Compound, Symmetry, Case, Theory, Remark, Result
cubic La2O3, -, "Pt-for-La substitution, on the 24d site with 6 O neighbours at a mean 2.45 Å, in the growth that favours it most, with chemical potentials relative to the elements of -0.49 eV for Pt and -7.53 eV for La", r2SCAN with HSE06 band edges, not checked against measurements, formation energy at the VBM for charge state +4 -1.89 eV; formation energy at the VBM for charge state +3 -1.64 eV; formation energy at the VBM for charge state +2 -0.82 eV; formation energy at the VBM for charge state +1 0.62 eV; formation energy at the VBM for charge state 0 2.47 eV; formation energy at the VBM for charge state -1 4.55 eV
"hydroxylated α-cristobalite SiO2(101) (single silanols, 4.9 OH/nm²)", -, "band of the symmetric C-H stretch of CH3 bonded to Si (3 modes per cell) at the reacting site before the step O-SiMe3* + AlCl3 → O-AlCl2* + SiMe3Cl (earlier: SiMe3(NMe2) binds at O-H and loses NMe2 as HNMe2), 1.6 nm² cell", rev-vdW-DF2, such values missed their lab check in r2SCAN+rVV10, intensity-weighted band center in the harmonic approximation 2931 1/cm
Fd-3m Ge with [Mg_Ge] = 1.4×10²¹ cm⁻³ (3.12% of lattice sites), -, "periodic array of neutral dopants, at the undoped r2SCAN lattice, no spin-orbit coupling, conduction band edge taken at L", r2SCAN, the same calculation in HSE06 missed its lab check; the band edge that is followed isn't the host's outermost in this method, calculated doped-minus-undoped band gap difference using the host-like band edges -0.179 eV
bare (010)-oriented β-Ga2O3 surface, -, "band of the antisymmetric C-H stretch of CH3 bonded to Si (4 modes per cell) at the reacting site after the step SiMe3(NMe2) → SiMe3* + NMe2*, 1.4 nm² cell", r2SCAN+rVV10, the product may have lower forms, mean internuclear distance r of the bonds taking part in the stretch 1.095 Å; longitudinal Cartesian force constant between the bonded atoms 29.8 eV/Å²
3C-CSi, F-43m, "interstitial Ti atom, charge +4", PBEsol (partly with r2SCAN force constants) + T-matrix, "not checked against measurements; the defect's scattering is probably a little low; a charged defect's resonance can depend on the cell's size; from a small supercell, whose images affect the defect strongly", "f_res,min from the phonon scattering phase shifts, sharp or broad resonance 7.5 THz"
gas-phase ion-pair formation e⁻ + TaCl(NMe2) → TaCl⁻ + NMe2⁺ (rearranged) + e⁻, -, -, B2GP-PLYP-D3(BJ)//ωB97X-D3(BJ), not checked against measurements; a ground state's spin is unsure, thermochemical onset at 0 K 8.97 eV
"aqueous conversion of [Bi(H2PO4)2(H2O)4]⁺ (distorted pentagonal pyramidal, singlet, ligand bound by 2 phosphoryl O, protonated at phosphoryl O ×4) to [Bi(H2PO4)2(H2O)3]⁺ (square pyramidal, singlet, ligand bound by 2 phosphoryl O, protonated at phosphoryl O ×4)", -, "balanced by liquid water; ligand, in any protonation state: phosphate", LC-ωPBE-D3(BJ)/SMD//B3LYP-D4 with no outer waters, not checked against measurements, ΔG°(25 °C) 2.6 kJ mol⁻¹
"fluorinated monoclinic ZrO2(-111), with 18.0 F per nm²", -, "ligand transfer F* + BCl3 → Cl* + BFCl2, which hands Cl to a top Zr atom (originally bonded to 5 F and 3 O; already with 1 Cl in place of as many F), 1.33 nm² cell", HSE06-D3(BJ)//r2SCAN+rVV10, "r2SCAN+rVV10 missed its lab check on barriers; a lower path may exist; a surface atom is also pulled from its site; the starting surface has a lower form; the surface is metastable, as it has a lower form", "activation energy E_a, referenced to the adsorbed state 0.86 eV; saddle-point energy relative to the separated reactants 0.34 eV; reverse reaction barrier with the products still adsorbed 0.61 eV; E_a,overall (largest rise from any state to a later one, incl. desorption) 0.86 eV"